Simulation summary

According to HSE, cubic Cd2Os2O7 [Fd-3m] has a net magnetic moment of 0.00 μB/atom. According to r²SCAN+U, monoclinic RhVOF4 [Pc] (remark: the magnetic order is undecided) has a net magnetic moment of 0.29 μB/atom. According to HSE, monoclinic AgCo2O4 [P2/c] has a net magnetic moment of 0.00 μB/atom. At the r²SCAN level, tetragonal ZnMn4S5 [I-4m2] shows a net magnetic moment of 0.00 μB/atom. At the r²SCAN level, Th5Pt4Cd [Pmmm] shows a net magnetic moment of 0.00 μB/atom. According to r²SCAN+rVV10, monoclinic Ni2P2O6·10H2O [Cm] has a net magnetic moment of 0.00 μB/atom. At the r²SCAN+rVV10 level, hexagonal WCu3As4 [P-6m2] shows a net magnetic moment of 0.00 μB/atom. At the r²SCANh level, monoclinic Lu2MgTaO5N [P2_1] shows a net magnetic moment of 0.00 μB/atom.